First-principles data

LDA run on W3VSSe7 [P3m1] finished: magnetization M = 0.02 μ_B/atom
LDA run on Fe [I4/mmm], +2.4% biaxial strain in the (001) plane, other dimensions held finished: magnetization M = 0.00 μ_B/atom [expt.: Fe (bct, I4/mmm): saturation moment per atom 2.2 μB (40 K, 0.8 nm film on MgO(001), Au capped, polarised neutron reflection)]